{"formula": "C8 Hf4 Mg1 Nb6 Pb4(001) surface", "sg": "P2/m, #10", "xc": "r2SCAN meta-GGA", "workfunction [eV]": 4.0}
{"formula": "Nb5S8", "sg": "P312", "case": "(0001) surface", "xc": "r2SCAN+rVV10", "workfunction [eV]": 6.2}
{"formula": "LaPtCu4", "sg": "F-43m", "case": "(110) surface", "xc": "r2SCAN meta-GGA", "workfunction [eV]": 3.4}
{"formula": "Rh1 Sn4 Y5(115) surface", "sg": "Cmcm, #63", "xc": "r2SCAN meta-GGA", "workfunction [eV]": 3.8}